DFT results

[RPBE//rev-vdW-DF2] CCHCHCHCC adsorbed on Si/Ti-terminated C54-TiSi2(131) (axes a < b < c) (remark: the same calculation in rev-vdW-DF2 missed its lab check): E_f (vs. CH4(g), H2(g)) = 8.58 eV
[HISS] interstitial O in amorphous In-Ga-Zn oxide (In:Ga:Zn = 1:3:2), at a site where it rests at charge 0 as a peroxide ion, with O bonded to Ga at 1.89 Å, In at 2.13 Å, and O bonded to Ga at 1.93 Å, In at 2.55 Å, Fermi level at the conduction band minimum, against ½O2 (remark: a learned potential made the glass; not checked against measurements, and a related check on crystals missed; a single hole may be bound too weakly; one site in one model): formation energy in charge state -1 = 0.06 eV
[HISS] O vacancy in amorphous In–Ga–Zn–O with a cation ratio In:Ga:Zn of 1:3:6, site mean, EF set to the CBM, μ = ½E(O2) (remark: a learned potential made the glass; not checked against measurements): formation energy in charge state +2 = 4.89 eV
[HSE06] vacant O site near the boundary between non-crystalline Al2O3 and non-crystalline In3GaZn2O8, 5.2 Å deep in a-Al2O3 from interface 1, bonded to 4 Al, for EF at the valence band edge of a-In3GaZn2O8 and O2 molecules as the reservoir (remark: one site in one model; not checked against measurements): defect formation energy in charge state +1 = 3.46 eV, defect formation energy in charge state 0 = 6.62 eV
[HSE06] interstitial F in amorphous In-Ga-Zn oxide (In:Ga:Zn = 3:1:1), at a site where it rests at charge -1 as a fluoride ion, with F bonded to Ga at 1.95 Å, Zn at 2.12 Å, In at 2.25 Å, Fermi level at the conduction band minimum, against ½F2 (remark: a learned potential made the glass; not checked against measurements; one site in one model; includes a lasting rearrangement of the glass): formation energy in charge state -1 = -2.90 eV
[RPBE//rev-vdW-DF2] TaNCl3 adsorbed on (10-11)-oriented ε-TaN terminated by nitrogen atoms (remark: the same calculation in rev-vdW-DF2 missed its lab check): ΔEf [Ta(s), HCl(g), NH3(g), H2(g) reference] = -5.71 eV
[rev-vdW-DF2] CHCHC on the (111) surface of rhodium precovered with 7.9 oxygen atoms per nm², A = 1.01 nm² (remark: this method missed its lab check on clean surfaces; the layer rearranges into a higher form than its reference, and a lower one may exist; the search may have missed a lower arrangement of the layer): E_f (vs. CH4(g), H2(g)) = 4.78 eV, shift in adsorption energy vs. the clean surface (positive if weaker) = 1.67 eV
[optB88-vdW//rev-vdW-DF2] BI on the (321) surface of molybdenum (remark: the same calculation in rev-vdW-DF2 missed its lab check; some starts fell apart, so it may be short-lived): formation energy relative to BH3(g), HI(g) and H2(g) = -2.37 eV
[DD-PBE0] F occupying the oxygen site in a-Ga2O3, on a threefold O site with Ga neighbors at 1.81, 1.87 and 1.92 Å in the pristine host, Fermi energy at the conduction band edge, with respect to ½F2 and ½O2 (remark: a learned potential made the glass; not checked against measurements; one site in one model; includes a lasting rearrangement of the glass): formation energy in charge state -1 = -0.22 eV
[HSE06] N on O's site in amorphous In-Ga-Zn oxide (In:Ga:Zn = 2:1:3), at an O site originally bonded to Zn at 1.94 Å, Zn at 1.97 Å, In at 2.12 Å, In at 2.27 Å, Fermi level at the conduction band minimum, against ½N2 and ½O2 (remark: a learned potential made the glass; not checked against measurements, and a related check on crystals missed; one site in one model): formation energy in charge state +1 = 5.63 eV, formation energy in charge state -1 = 4.06 eV
[r2SCAN] interstitial O in amorphous In-Ga-Zn oxide (In:Ga:Zn = 5:1:6), at a site where it rests at charge 0 as a peroxide ion, with O bonded to In at 2.20 Å, In at 2.28 Å, In at 2.55 Å, and O bonded to In at 2.23 Å, In at 2.28 Å, Zn at 2.40 Å, Fermi level at the conduction band minimum, against ½O2 (remark: a learned potential made the glass; not checked against measurements, and a related check on crystals missed; one site in one model; includes a lasting rearrangement of the glass): formation energy in charge state -2 = -0.42 eV
[HISS] O_i in a-In-Ga-Zn-O (In:Ga:Zn = 4:1:1), at a site where it rests at charge 0 as a peroxide ion, with O bonded to Ga at 1.89 Å, In at 2.26 Å, and O bonded to Zn at 1.98 Å, In at 2.21 Å, Ga at 2.21 Å, Fermi level at the conduction band minimum, against ½O2 (remark: a learned potential made the glass; not checked against measurements, and a related check on crystals missed; one site in one model): formation energy in charge state 0 = 1.07 eV
[DD-PBE0] interstitial F in amorphous In-Ga-Zn oxide (In:Ga:Zn = 2:2:1), at a site where it rests at charge -1 as a fluoride ion, with F bonded to In at 2.12 Å, In at 2.18 Å, In at 2.60 Å, Fermi level at the conduction band minimum, against ½F2 (remark: a learned potential made the glass; not checked against measurements; one site in one model): formation energy in charge state -1 = -3.40 eV
[RPBE//rev-vdW-DF2] OH adsorbed on Si-terminated ZrSi2(021) (axes c < a < b) (remark: the same calculation in rev-vdW-DF2 missed its lab check): E_f (vs. H2O(g), H2(g)) = -1.03 eV
[r2SCAN] interstitial O in amorphous In-Ga-Zn oxide (In:Ga:Zn = 2:1:1), at a site where it rests at charge 0 as a peroxide ion, with O bonded to Zn at 2.06 Å, In at 2.18 Å, In at 2.40 Å, and O bonded to In at 2.16 Å, In at 2.19 Å, Zn at 2.28 Å, Fermi level at the conduction band minimum, against ½O2 (remark: a learned potential made the glass; not checked against measurements, and a related check on crystals missed; a single hole may be bound too weakly; one site in one model): formation energy in charge state -1 = 0.24 eV
[r2SCAN] an O vacancy near the interface of amorphous La2O3 on amorphous HfO2, 3.5 Å into the amorphous La2O3 from interface 2, at a site bonded to 4 La, Fermi level at the VBM of amorphous La2O3, against O2 molecules (remark: one site in one model; a nearby site is lower; a lower state of another sort isn't counted; not converged with the cell's size; a lower structure may be missing; not checked against measurements): defect formation energy in charge state +2 = 0.43 eV
[RPBE//rev-vdW-DF2] Ti(cyclo[CCHCHCHCHCH]) adsorbed on N/Ti-terminated TiN(100) (remark: the same calculation in rev-vdW-DF2 missed its lab check): formation energy relative to Ti(s), CH4(g) and H2(g) = 8.72 eV
[HSE06] one N atom replacing one O atom in a-InGaZnO4 at a reduced density of 4.75 g/cm³, in place of an O atom that was bonded to Ga at 1.86 and 1.89 Å and In at 2.23 Å, Fermi level at the bottom of the conduction band, with 1/2 N2 and 1/2 O2 as references (remark: a learned potential made the glass; not checked against measurements, and a related check on crystals missed; a single hole may be bound too weakly; one site in one model): formation energy in charge state 0 = 4.70 eV
[rev-vdW-DF2] CHCHCC(ads) on CoSi2(111) with Si termination (remark: this method missed its lab check): E_f (vs. CH4(g), H2(g)) = 6.00 eV
[RPBE//rev-vdW-DF2] adsorbed CH2CHCH2 on the Si-terminated (011) facet of IrSi (axes chosen so that b < a < c) (remark: the same calculation in rev-vdW-DF2 missed its lab check): E_f (vs. CH4(g), H2(g)) = 2.93 eV
[RPBE//rev-vdW-DF2] cyclo[CCHCHCCHCH](ads) on W(110) (remark: the same calculation in rev-vdW-DF2 missed its lab check): E_f (vs. CH4(g), H2(g)) = 7.21 eV
[rev-vdW-DF2] SiCl adsorbed on Ru(0001) (remark: this method missed its lab check): formation energy relative to SiH4(g), HCl(g) and H2(g) = -2.64 eV
[RPBE//rev-vdW-DF2] Ta(N(CH3)2)3/TaSi2(10-12) (Si-terminated) (remark: the same calculation in rev-vdW-DF2 missed its lab check): ΔEf [Ta(s), CH4(g), NH3(g), H2(g) reference] = 5.60 eV
[rev-vdW-DF2] SiCl2OCH(CH2N(CH3)2)(CH3) adsorbed on Ni/Si-terminated NiSi(010) (axes b < a < c) (remark: this method missed its lab check; the surface itself rearranges): formation energy (against CH4(g), NH3(g), H2O(g), SiH4(g), HCl(g) and H2(g)) = -0.27 eV
[optB88-vdW//rev-vdW-DF2] CH3CHCHC adsorbed on Al/Rh-terminated RhAl(110) (remark: the same calculation in rev-vdW-DF2 missed its lab check): E_f (vs. CH4(g), H2(g)) = 4.23 eV
[RPBE//rev-vdW-DF2] CCHCHCHC on the (0001) surface of cobalt (remark: the same calculation in rev-vdW-DF2 missed its lab check): E_f (vs. CH4(g), H2(g)) = 6.75 eV
[DD-PBE0] interstitial O2 in amorphous Ga-Zn-O (Ga:Zn = 1:2), cavity-adjacent site, triplet η¹-O2 when q = 0, terminal O not metal-coordinated, bound O at r(Zn–O) = 2.48 Å, EC − EF = 0, relative to O2(g) (remark: a learned potential made the glass; not checked against measurements, and a related check on crystals missed; without dispersion; one site in one model): formation energy in charge state -1 = -0.93 eV
[HSE06] amorphous indium zinc oxide (1:2 In:Zn) with one O replaced by F, O site originally coordinated by two Zn (1.95, 2.03 Å) and two In (2.12, 2.51 Å), Fermi level at the CBM, relative to ½F2 and ½O2 (remark: a learned potential made the glass; not checked against measurements; one site in one model): formation energy in charge state +1 = -1.53 eV, formation energy in charge state -1 = 0.41 eV
[rev-vdW-DF2] Ir(CH2CHCH) adsorbed on Al/Ir-terminated IrAl(110) (remark: this method missed its lab check): formation energy relative to Ir(s), CH4(g) and H2(g) = 3.58 eV
[optB88-vdW//rev-vdW-DF2] CHC adspecies on the Si termination of tetragonal MoSi2(112) (remark: the same calculation in rev-vdW-DF2 missed its lab check): E_f (vs. CH4(g), H2(g)) = 2.45 eV
[RPBE//rev-vdW-DF2] CCHCHCCHC on the (111) surface of iridium (remark: the same calculation in rev-vdW-DF2 missed its lab check): E_f (vs. CH4(g), H2(g)) = 7.81 eV
[optB88-vdW//rev-vdW-DF2] SiFI2(ads) on NiSi2(111) with Si termination (remark: the same calculation in rev-vdW-DF2 missed its lab check): formation energy ΔEf with respect to gaseous HF, SiH4, HI and H2 = -3.78 eV